Computed values

compound	symmetry	functional	result
tetragonal lithium ytterbium oxide (LiYbO₂)	I4₁/amd, #141	r2SCAN and PBEsol+U	high-frequency relative permittivity 4.06; optical index n 2.02; birefringence δ 0.013; below-gap reflectance 0.114; optical polarizability 5.78 Å³ per formula unit
monoclinic CaCoTeO₆	C2, #5	HSE	high-frequency relative permittivity 4.34; optical index n 2.08; birefringence δ 0.450; below-gap reflectance 0.123; optical polarizability 13.8 Å³ per formula unit
tetragonal LaMnSbO	P4/nmm, #129	r2SCAN and HSE06	high-frequency relative permittivity 8.58; ε_ionic 11.7; optical index n 2.93; birefringence δ 0.347; below-gap reflectance 0.241; optical polarizability 14.8 Å³ per formula unit
orthorhombic SrHgGeSe₄	Ama2, #40	HSE	high-frequency relative permittivity 6.43; optical index n 2.54; birefringence δ 0.426; below-gap reflectance 0.189; optical polarizability 29.9 Å³ per formula unit
rhombohedral Al₃O₃(PO₄)	R3m, #160	r²SCAN	high-frequency relative permittivity 2.78; ε_ionic 4.27; optical index n 1.67; birefringence δ 0.009; below-gap reflectance 0.062; optical polarizability 9.89 Å³ per formula unit
Mg2P2Se6	R-3	r2SCAN and r2SCAN+rVV10	high-frequency relative permittivity 6.05; ε_ionic 2.61; optical index n 2.46; birefringence δ 0.448; below-gap reflectance 0.178; optical polarizability 35.8 Å³ per formula unit
NbCl4	C2/m	HSE	high-frequency relative permittivity 4.16; optical index n 2.04; birefringence δ 0.540; below-gap reflectance 0.117; optical polarizability 14.9 Å³ per formula unit
trigonal BiZrNbO₆	P-31c, #163	HSE	high-frequency relative permittivity 5.18; optical index n 2.28; birefringence δ 0.109; below-gap reflectance 0.152; optical polarizability 17.3 Å³ per formula unit
monoclinic RbCO₂N₄	C2/c, #15	HSE	high-frequency relative permittivity 2.91; optical index n 1.71; birefringence δ 0.602; below-gap reflectance 0.068; optical polarizability 10.6 Å³ per formula unit
GdBiO3	R-3	HSE	high-frequency relative permittivity 4.71; optical index n 2.17; birefringence δ 0.072; below-gap reflectance 0.136; optical polarizability 10.5 Å³ per formula unit
triclinic copper(II) hexafluorozirconate (CuZrF₆)	P-1, #2	HSE	high-frequency relative permittivity 2.22; optical index n 1.49; birefringence δ 0.028; below-gap reflectance 0.039; optical polarizability 7.89 Å³ per formula unit
NiTiF6	R-3	r2SCAN+U and HSE06	high-frequency relative permittivity 2.49; ε_ionic 4.03; optical index n 1.58; birefringence δ 0.017; below-gap reflectance 0.050; optical polarizability 8.00 Å³ per formula unit